Simulation summary

## rock-salt LiBr (Fm-3m)
r²SCAN+rVV10 results
relative energy of the zinc-blende phase: 16 meV per atom